Simulation summary

When AuIn6Bi2 (space group P2/m, No. 10) is calculated with r²SCAN+rVV10, the interband ε2 (3 eV) is 14 and the interband ε2 (5 eV) is 3.2.

We ran r²SCAN+rVV10 on Cs2InBr5 (space group I4mm, No. 107) and found that its hole mass (in the ab plane) is 2.1 m_e and its hole mass (along c) is 9.0 m_e.